First-principles data

compound  symmetry  case  method  remark  result
chalcopyrite AgGaTe$_2$  -  -  GLLB-SC  -  conduction-band effective mass 0.06 m_0
cubic CuBr$_2$  Pa$\bar{3}$, No. 205  -  LDA  doubtful  bulk modulus B$_0$ 72 GPa
UHg2  P6/mmm  +3.6% biaxial strain in the (0001) plane  MACE-MPA-0 (machine-learned potential)  -  E$_{strain}$ 26.48 meV/atom; direction-averaged in-plane stress σ$_{ip}$ (positive for tension) 4.653 GPa
trigonal BaInVF$_6$  P3m1, No. 156  spiral order, spins rotating in 120° steps  HSE12  -  calculated E$_{gap}$ 3.74 eV